Calculated properties

compound; system; method; remark; maximum displacement d_max of any host atom in response to all F in the supercell [Å]; E_strain of the host lattice (whole cell, due to all F atoms) [eV]
atomic F on the Ni-terminated δ-Ni2Si(100) surface; axes b < a < c, the most weakly bound atom of an adsorbed layer of 9.6 F atoms/nm² (5 per cell), with the others left on the surface, most stable site; rev-vdW-DF2; "the layer reconstructs the surface, and other reconstructions may be lower; metastable, as a structure with another adatom moved lies lower"; 1.39; 2.22